DFT results

compound; symmetry; case; functional; remark; result; measured
Mg2AsN3; Cmc2_1; -; PBEsol0; -; "theoretical largest energy gap near the Fermi level 4.948 eV; theoretical energy gap between occupied and unoccupied states 4.948 eV"; -
BaRhBiO6 (barium rhodium bismuth oxide); P312; -; BEEF-vdW; doubtful: it includes the strain energy of another functional's geometry; heat of formation -1.3 eV/atom; -
Sn3Ge5 (tin germanide); Cm; neutral Sn monovacancy (VSn) (site 3 of 3), 32-atom cell, Ge-rich growth conditions; hybrid DFT (HSE06); doubtful: it includes the strain energy of another functional's geometry; formation energy E_f 2.7 eV; -
Y2Sc3InN6; Pmm2; neutral Sc vacancy (site 1 of 3), 24-atom cell; hybrid DFT (HSE06); doubtful: the moment doesn't fit the electron count, so bands are partly filled on this k-mesh; "theoretical largest energy gap near the Fermi level 0.735 eV; theoretical energy gap between occupied and unoccupied states 0.000 eV; net magnetic moment of the simulation cell (spin only) 2.498 μB; maximum site-projected spin moment 0.450 μB"; -
SnGeSe4; P2_1/m; -; r2SCAN+D3(BJ); -; theoretical E_gap 0.4 eV; -
In4SnTe5 (indium tin telluride); I4/mmm; (100) facet, film thickness 8.8 Å; WC; doubtful: it includes the strain energy of another functional's geometry; surface energy σ 0.3 J/m²; -
NdB3O6; C2/c; (010) surface, 8.0 Å film; DFT (PBEsol); doubtful: the cell's symmetry or starting geometry may have kept it from a lower structure; surface energy σ 1.9 J/m²; -
β-CaB2H8; P4_2/m; -; r2SCAN-L; -; "theoretical largest energy gap near the Fermi level 5.351 eV; theoretical energy gap between occupied and unoccupied states 5.351 eV"; -
Hf3TiNi4Ga2Bi2; C2; -; DFT (r2SCAN); doubtful; effective mass of electrons 0.61 m_e; -
LiCl (lithium chloride); P6_3/mmc; neutral H in an interstitial position (H_i), 48 atoms/cell; DD-r2SCANH; doubtful; theoretical largest energy gap near the Fermi level 5.603 eV; undoped LiCl (rock-salt, Fm-3m): band gap = 9.5 eV (approximate)
Ti4Ru3Cu; Fmmm; -; DFT (PBEsol); -; V/N 14 A^3/atom; -
Ba3MgO (barium magnesium oxide); Pm-3m; -; SevenNet-0 (machine-learned potential); -; "longitudinal wave velocity of the polycrystalline aggregate 3.493 km s⁻¹; polycrystalline shear wave velocity 1.694 km s⁻¹; θD^el 171.7 K"; -